Computed values

At the PBE level, Li2PbTiO4 [I-4m2, tetragonal] (under 4 GPa pressure) (remark: doubtful: the gap is so narrow that the bands may be inverted) shows a conduction-band effective mass of 0.82 m_e. According to PBEsol0, Ga3PAs2 [I-4m2] has a calculated minimum direct band gap of 2.322 eV. At the PBE0@PBE level, CdZnSn2O6 [R3, rhombohedral] ((0001) in-plane biaxial strain of +1%) shows a calculated minimum direct band gap of 3.624 eV. According to PET-OMat-S (machine-learned potential), ThLa [Pm-3m, cubic] (remark: doubtful: the cell is unstable against strain in DFT) has a C11 of 7.95 GPa, a C12 of 45.17 GPa and a C44 of 19.20 GPa. According to PBEsol, Au2InAl3 [Fmm2] has a density of electronic states g(E) within roughly 0.2 eV on either side of the Fermi level of 0.354 states/eV per atom. According to PW91, CdMnBi2 [P4/nmm, tetragonal] has a V/N of 25.9 Å3/atom. According to PET-OMat-S (machine-learned potential), LiSrGaP2 [I-4m2, tetragonal] has a V/N of 20.0 Å3/atom. According to MACE-MPA-0 (machine-learned potential), Zr2Sn3O10 [Cmmm, orthorhombic] has an arithmetic mean of the Voigt and Reuss shear moduli of 84.28 GPa and a polycrystalline Young's modulus (Hill) of 218.7 GPa. According to r2SCAN+rVV10, SnSi3C2Ge2 [R3m, rhombohedral] (remark: doubtful: it includes the strain energy of another functional's geometry) has a formation energy of 0.22 eV per atom. At the MACE-MPA-0 (machine-learned potential) level, RuNiSi4 [R-3m, rhombohedral] shows a minimum optical phonon frequency ω_min at the Γ point (imaginary modes negative) of 49.24 1/cm. At the r²SCAN level, scandium phosphate (ScPO4) [I-4, tetragonal] shows a formation energy of -3.02 eV per atom. According to HSE06@PBE, RuOS [Pmn2_1, orthorhombic] ((001) in-plane biaxial strain of +1.6%) has a calculated minimum direct band gap of 2.915 eV.